Tl2Hg3Se3S (Cc) | HSE06+D3 | volume 26.0 Å³/atom
C₂CaNNa (#8) | r²SCAN, at 300 K with vibrations | volume at 300 K with vibrations by r2SCAN 13.89 Å³ per atom
Na2LiVH6 (P21/c) | DFT (r2SCAN) | energy of formation -0.23 eV/atom
AgF₇Ir (#74) | DFT-PBE | density 3.69 g/cm³ | energy above competing phases 7 meV/atom | cohesive energy 3.40 eV/atom | states at Fermi level 0.72 per eV per atom